Calculated properties

Formula, Symmetry, Case, Functional, Electronic DOS in a window of about ±0.2 eV centered on the Fermi energy [states/eV per atom]
Y3Ag3Si2Ge, P-62m, "(10-10) surface, 6.0 Å film", vdW-DF, 0.334
Al5Co6Ti (010) surface, No. 65, 12.0 Å thick film, PBEsol, 0.538